| formula | space group | method | result |
|---|---|---|---|
| Bi10Te3 | R-3m | r2SCAN, with independent particles | film extinction coefficient at 193 nm 1.22; optical constant n of the film at a wavelength of 193 nm 1.08 |
| Hf4Al3 | P6/mmm | r2SCAN, with independent particles | film extinction coefficient at 193 nm 2.44; optical constant n of the film at a wavelength of 193 nm 1.84; film thickness required to reach an optical density of 3 at 193 nm 43 nm |
| maslovite (BiPtTe) | - | r2SCAN+rVV10, with independent particles | film extinction coefficient at 193 nm 2.03; optical constant n of the film at a wavelength of 193 nm 1.33 |
| BaAg$_4$Ga$_2$ | Cmmm | r2SCAN, with independent particles | film extinction coefficient at 193 nm 1.45; optical constant n of the film at a wavelength of 193 nm 0.97 |
| cubic HfO$_2$ | - | r2SCAN with the gap of HSE06, with independent particles | film extinction coefficient at 193 nm 0.33; optical constant n of the film at a wavelength of 193 nm 2.94 |
| Sc2GeS | R-3m | r2SCAN, with independent particles | film extinction coefficient at 193 nm 1.92; optical constant n of the film at a wavelength of 193 nm 1.71 |
| Bi$_5$Se$_5$S$_2$ | C2/m | r2SCAN, with independent particles | film extinction coefficient at 193 nm 1.63; optical constant n of the film at a wavelength of 193 nm 0.94; film thickness required to reach an optical density of 3 at 193 nm 70 nm |
| K$_5$NaNi$_5$(P$_2$O$_7$)$_4$ | P1 | r2SCAN+U with the gap of HSE06, with independent particles | film extinction coefficient at 193 nm 0.10; optical constant n of the film at a wavelength of 193 nm 1.78 |
| MgGa2SiN4 | I-42m | r2SCAN+rVV10 with the gap of HSE06, with independent particles | film extinction coefficient at 193 nm 0.43; optical constant n of the film at a wavelength of 193 nm 2.71 |
| UNi$_8$ | I4/mmm | r2SCAN, with independent particles | film extinction coefficient at 193 nm 2.30; optical constant n of the film at a wavelength of 193 nm 1.34; film thickness required to reach an optical density of 3 at 193 nm 48 nm |
| ZnNiAs$_2$O$_7$ | P2$_1$/c | r2SCAN+U with the gap of HSE06, with independent particles | film extinction coefficient at 193 nm 0.40; optical constant n of the film at a wavelength of 193 nm 2.16 |
| Y$_6$IrO$_{12}$ | R-3 | r2SCAN with the gap of HSE06, with independent particles | film extinction coefficient at 193 nm 0.42; optical constant n of the film at a wavelength of 193 nm 2.53 |
| ZnGeBiAs | I2$_1$2$_1$2$_1$ | r2SCAN+rVV10, with independent particles | film extinction coefficient at 193 nm 2.29; optical constant n of the film at a wavelength of 193 nm 1.05 |
| Cr$_2$TeO$_6$ | P4$_2$/mnm | r2SCAN+U with the gap of HSE06, with independent particles | film extinction coefficient at 193 nm 0.71; optical constant n of the film at a wavelength of 193 nm 2.58 |
| Tm$_2$In$_3$ | P4/m | r2SCAN, with independent particles | film extinction coefficient at 193 nm 2.16; optical constant n of the film at a wavelength of 193 nm 0.90 |
| Au$_3$Si | I4/mmm | r2SCAN, with independent particles | film extinction coefficient at 193 nm 1.73; optical constant n of the film at a wavelength of 193 nm 1.44 |